Computed values

1. Zn2TlRbSb2 in P-3m1: DFT (PBEsol) (remark: doubtful: the gap is so narrow that the bands may be inverted) electron effective mass 0.04 m_e
2. ordered K0.5Rb1.5CdCl2Br2 in Amm2: MS1 electron effective mass 0.49 m_e
3. MgPb2SSe2 in Imm2: r2SCAN meta-GGA electron effective mass 0.24 m_e
4. Cd2PbRbCsSe4 in Cm: DFT (PBEsol) electron effective mass 0.45 m_e